formula & system & theory & remark & result \\
\hline
isolated neutral Be–Pt diatomic system & collision: head-on, energy: CM frame, electronic state: lowest found & scalar-relativistic LDA & not checked against measurements & distance of closest approach (at 300 eV) 0.586 Å; distance of closest approach (at 1000 eV) 0.3932 Å; distance of closest approach (at 3000 eV) 0.2521 Å \\
isolated neutral Kr–Lu diatomic system & collision: head-on, energy: CM frame, electronic state: lowest found & scalar-relativistic PBE0 & not checked against measurements & distance of closest approach (at 1 eV) 2.520 Å; distance of closest approach (at 3 eV) 2.174 Å; distance of closest approach (at 10 eV) 1.819 Å; distance of closest approach (at 30 eV) 1.508 Å; distance of closest approach (at 100 eV) 1.186 Å; distance of closest approach (at 300 eV) 0.922 Å \\
isolated neutral P–Ru diatomic system & collision: head-on, energy: CM frame, electronic state: lowest found & scalar-relativistic Hartree-Fock & not checked against measurements & distance of closest approach (at 1 eV) 1.906 Å; distance of closest approach (at 3 eV) 1.742 Å; distance of closest approach (at 10 eV) 1.500 Å; distance of closest approach (at 30 eV) 1.268 Å; distance of closest approach (at 100 eV) 1.011 Å; distance of closest approach (at 300 eV) 0.777 Å \\
isolated neutral H–Hf diatomic system & collision: head-on, energy: CM frame, electronic state: lowest found & scalar-relativistic CCSD(T) & not checked against measurements & distance of closest approach (at 300 eV) 0.3643 Å; distance of closest approach (at 1000 eV) 0.2209 Å; distance of closest approach (at 3000 eV) 0.1273 Å \\
isolated neutral Rh–Os diatomic system & collision: head-on, energy: CM frame, electronic state: lowest found & scalar-relativistic MP2 & not checked against measurements; lacks spin-orbit coupling, which matters here; far from CCSD(T), as second order isn't enough & distance of closest approach (at 1 eV) 1.696 Å; distance of closest approach (at 3 eV) 1.649 Å; distance of closest approach (at 10 eV) 1.539 Å \\
isolated neutral Se–Hg diatomic system & collision: head-on, energy: CM frame, electronic state: lowest found & scalar-relativistic Hartree-Fock & not checked against measurements & distance of closest approach (at 1 eV) 2.229 Å; distance of closest approach (at 3 eV) 1.993 Å; distance of closest approach (at 10 eV) 1.714 Å; distance of closest approach (at 30 eV) 1.459 Å; distance of closest approach (at 100 eV) 1.181 Å; distance of closest approach (at 300 eV) 0.944 Å \\
isolated neutral Ba–Ir diatomic system & collision: head-on, energy: CM frame, electronic state: lowest found & scalar-relativistic MP2 & not checked against measurements; lacks spin-orbit coupling, which matters here & distance of closest approach (at 30 eV) 1.487 Å; distance of closest approach (at 100 eV) 1.253 Å \\
isolated neutral V–Mn diatomic system & collision: head-on, energy: CM frame, electronic state: lowest found & scalar-relativistic PBE0 & not checked against measurements & distance of closest approach (at 1000 eV) 0.507 Å; distance of closest approach (at 3000 eV) 0.3413 Å \\